Simulation summary

GGA-PBEsol gives an indium atom occupying a zinc lattice site (InZn) in Sc2ZnO4 spinel (substitution level 1/4) a substitution energy E_sub of 1.3 eV.
HISS gives tetragonal La4Pt (space group I4/m) a density of states N(E) averaged over approximately E_F ± 0.4 eV of 0.996 states/eV per atom.
HSE12 gives a neutral Cu interstitial in Cu6BiO8 (space group Fm-3m) (30-atom cell) a density of states N(E) averaged over approximately E_F ± 0.4 eV of 0.364 states/eV per atom.
SevenNet-l3i5 (machine-learned potential) predicts that a neutral strontium interstitial (Sr_i) in tetragonal Sr2Cu4ZnSi3 (space group P-4m2) (30-atom cell, μ_i = μ_i(pure element)) has a defect formation energy of 3.5 eV.
GGA-PBEsol gives monoclinic Lu2Ge2O7 (space group C2/m) a CBM effective mass of 0.40 m_e.
DFT-LDA gives a bismuth atom occupying a molybdenum lattice site (BiMo) (site 2 of 3) in trigonal Mo3S5Se (space group P3m1) (substitution level 1/12) (remark: doubtful) a total spin magnetic moment of the cell of 0.000 Bohr magnetons and a maximum spin magnetic moment on a single atom of 0.000 Bohr magnetons.
r²SCAN gives In substituting for Mg in Sr3Mg2Cu2As4 (space group P-3m1) (12.5% In) a cell length a of 4.317 Å, a c-axis length of 16.04 Å, a doped-site bond distance d_avg, averaged over the 4 nearest neighbours of 2.691 Å and a relative variation of the volume per atom of 0.371 %.
vdW-DF2 predicts that a neutral lead vacancy (VPb) (next to 1 S) in monoclinic ordered PbS0.25Se0.25Te0.5 (space group Pm) (32-atom cell, μ_i = μ_i(pure element)) (remark: doubtful: it includes the strain energy of another functional's geometry) has a defect formation energy of 1.3 eV.
HSE predicts that hexagonal Hf2N2Se (space group P6_3/mmc) has a calculated band-gap energy of 1.5 eV.
r²SCAN predicts that the tetragonal Ru2PtNiAl4(1 1 0) surface (space group P4mm) (8.5 Å thin film) (remark: doubtful) has a density of states N(E) averaged over approximately E_F ± 0.2 eV of 0.421 states/eV per atom.
HSE gives the monoclinic CoAuCu4Sn6(1 0 0) surface (space group C2/m) (6.2 Å thin film) a work function of 4.4 eV.
r²SCAN gives monoclinic In2HfSiO7 (space group Cm) a CBM effective mass of 0.42 m_e.